First-principles data

compound; symmetry; case; method; remark; result
Nb; No. 229; freestanding 0.67-nm-thick (111)-oriented thin film, 7 atomic layers; r2SCAN meta-GGA; "magnetic here, unlike the bulk, perhaps spuriously; functionals differ widely on its moments"; "largest atomic magnetic moment 0.50 μB; lowest atomic magnetic moment (negative if opposed to the largest) -0.49 μB; net sum of the atomic magnetic moments (per 7-atom cell) 0.01 μB"
non-crystalline In-Zn oxide of metal composition In:Zn = 1:2; -; O atom (bonded to 1 In and 3 Zn at 1.95 to 2.13 Å), defect-free, quenched sample 1; LAK on r2SCAN geometries; "such values missed their lab check; a learned potential made the glass"; quadrupole coupling C_Q of ¹⁷O 1.95 MHz
formation of AlH3* and N(CH3)3* from AlH3(N(CH3)3)* on the (0001)-oriented Ru surface; -; -; RPBE//rev-vdW-DF2; it probably has a faster way to split; "activation barrier from the adsorbed reactant 1.20 eV; energy of the transition state relative to the gas-phase reactant -1.83 eV"
non-crystalline In-Ga oxide of metal composition In:Ga = 1:5; -; "Ga atom (bonded to 5 O; to 4 O without the defect; 2.67 Å from the defect) at an O vacancy (charge 0; the missing O was bonded to 3 Ga; nearest metals Ga at 1.4 Å, Ga at 1.5 Å, Ga at 2.3 Å, Ga at 2.7 Å and Ga at 3.4 Å)"; r2SCAN meta-GGA; "such values missed their lab check; a learned potential made the glass; includes a lasting rearrangement of the glass"; "quadrupole coupling C_Q of ⁷¹Ga 20.3 MHz; field-gradient asymmetry η 0.73"